First-principles data

ordered PbZnS0.5Se1.5 (P3m1, #156) by GLLB-SC => orientationally averaged effective hole mass (harmonic average) 0.577 mₑ
GeTeF6 (R-3, #148) by DFT (PBEsol) => orientationally averaged effective hole mass (harmonic average) 0.158 mₑ